Calculated properties

1. MgZn2-type Au2K: phonons alone in r2SCAN, at 300 K r2SCAN electron mean free path at 300 K 10.5 nm